compound & theory & remark & result \\
\hline
gas-phase reaction of IrCl(CO)$_{2}$ with SiH$_{2}$Cl$_{2}$ giving the oxidative-addition product Ir(SiH$_{2}$Cl)Cl$_{2}$(CO)$_{2}$ & transition-state theory with Eckart tunneling on r²SCAN-D4//ωB97X-D3(BJ) & the same calculation in ωB97M-V missed its lab check on rates; overstated, as the saddle lies below the reactants; may be far slower at low pressure & decadic logarithm of the reaction rate constant in cm³ per molecule per second at 100 °C in the high-pressure limit -11.2; decadic logarithm of the reaction rate constant in cm³ per molecule per second at 200 °C in the high-pressure limit -12.2; decadic logarithm of the reaction rate constant in cm³ per molecule per second at 300 °C in the high-pressure limit -12.8; decadic logarithm of the reaction rate constant in cm³ per molecule per second at 400 °C in the high-pressure limit -13.2 \\
Al(CH$_{3}$)ClF adsorbed on the Al/Ir termination of IrAl(110) & detailed balance with unit sticking on RPBE//rev-vdW-DF2 & the same calculation in rev-vdW-DF2 missed its lab check on binding energies & log₁₀ of the desorption rate coefficient in s⁻¹ at 200 °C 6.4; log₁₀ of the desorption rate coefficient in s⁻¹ at 300 °C 8.4; log₁₀ of the desorption rate coefficient in s⁻¹ at 400 °C 9.7 \\